First-principles data

| formula | symmetry | functional | result |
|---|---|---|---|
| CaLa | P$\bar{3}$m1, #164 | r²SCAN | worst-axis resistivity scaling figure of merit ρ$_{0}$ × λ 36.7 ×10⁻¹⁶ Ω m²; spin polarization P of the electric current 25 % |
| Sr6ZnAl2 | Immm | r²SCAN | worst-axis resistivity scaling figure of merit ρ$_{0}$ × λ 79.3 ×10⁻¹⁶ Ω m²; spin polarization P of the electric current -15 % |
| AsGe$_{3}$S$_{4}$Y$_{8}$ | R$\bar{3}$m, #166 | r²SCAN | worst-axis resistivity scaling figure of merit ρ$_{0}$ × λ 42.8 ×10⁻¹⁶ Ω m² |
| Mg$_{6}$Sc$_{2}$Zr | P6/mmm, #191 | r²SCAN | worst-axis resistivity scaling figure of merit ρ$_{0}$ × λ 21.1 ×10⁻¹⁶ Ω m² |
| Mn2ZnN | C2/m | r²SCAN | worst-axis resistivity scaling figure of merit ρ$_{0}$ × λ 45.0 ×10⁻¹⁶ Ω m² |
| NbWB3 | Cmcm | r²SCAN | worst-axis resistivity scaling figure of merit ρ$_{0}$ × λ 17.8 ×10⁻¹⁶ Ω m² |
| Ni$_{4}$RhY | Cmmm, #65 | r²SCAN | worst-axis resistivity scaling figure of merit ρ$_{0}$ × λ 12.7 ×10⁻¹⁶ Ω m²; spin polarization P of the electric current -2 % |
| Cu$_{5}$Ni$_{2}$Zn$_{2}$ | Cm, #8 | r²SCAN | worst-axis resistivity scaling figure of merit ρ$_{0}$ × λ 11.8 ×10⁻¹⁶ Ω m² |
| CoRu$_{3}$Si$_{4}$Y$_{2}$ | P$\bar{4}$m2, #115 | r²SCAN | worst-axis resistivity scaling figure of merit ρ$_{0}$ × λ 15.7 ×10⁻¹⁶ Ω m² |
| Cu$_{5}$TiZn$_{2}$ | I4/mmm, #139 | r²SCAN | worst-axis resistivity scaling figure of merit ρ$_{0}$ × λ 39.8 ×10⁻¹⁶ Ω m² |
| RhSnTi | P$\bar{6}$2m, #189 | r²SCAN | worst-axis resistivity scaling figure of merit ρ$_{0}$ × λ 119 ×10⁻¹⁶ Ω m²; spin polarization P of the electric current 90 % |
| La2Rh3In | R-3m | r²SCAN | worst-axis resistivity scaling figure of merit ρ$_{0}$ × λ 22.7 ×10⁻¹⁶ Ω m² |